Calculations on In4O4SeS in P-6m2, #187 (+1% biaxial strain in the (0001) plane) with PBEsol yield an E_strained − E_unstrained of 1.576 meV/atom and a mean in-plane stress σ∥ (positive = tensile) of 1.861 GPa.

Calculations on Ni3Pt2Fe3 in P4mm, #99 (-4.5% uniaxial strain along [110], other dimensions held) with MACE-MPA-0 (machine-learned potential) yield an E_strained − E_unstrained of 31.40 meV/atom and a σ_uniaxial (tensile > 0) of -19.18 GPa.

Calculations on LiBi8InTe14 in P2/m (-1.5% uniaxial strain along [010]) with PET-OMat-S+D3(BJ) (machine-learned potential) yield an E_strained − E_unstrained of 0.867 meV/atom and a σ_uniaxial (tensile > 0) of -0.599 GPa.

With MACE-MPA-0 (machine-learned potential), we obtain for W3Ta2Ge2Si8 in Fmm2, #42 (+3% biaxial strain in the (001) plane, other dimensions held) an E_strained − E_unstrained of 37.78 meV/atom and a mean in-plane stress σ∥ (positive = tensile) of 12.94 GPa.

Calculations on SnGe3 in P-6m2 (+2% biaxial strain in the (0001) plane) with GFN1-xTB (tight binding) yield an E_strained − E_unstrained of 7.650 meV/atom and a mean in-plane stress σ∥ (positive = tensile) of 2.144 GPa.

With LDA, we obtain for SnSiO4 in Cmmm (+0.5% biaxial strain in the (001) plane) an E_strained − E_unstrained of 0.656 meV/atom and a mean in-plane stress σ∥ (positive = tensile) of 2.180 GPa.

With TPSS, we obtain for zinc-blende cadmium(II) telluride in F-43m, #216 (+1% biaxial strain in the (110) plane) an E_strained − E_unstrained of 1.332 meV/atom and a mean in-plane stress σ∥ (positive = tensile) of 0.594 GPa.

Calculations on TiO2 (titania) in Fd-3m, #227 (-0.75% biaxial strain in the (110) plane) with PET-OMAD-S (machine-learned potential) yield an E_strained − E_unstrained of 0.802 meV/atom and a mean in-plane stress σ∥ (positive = tensile) of -0.689 GPa.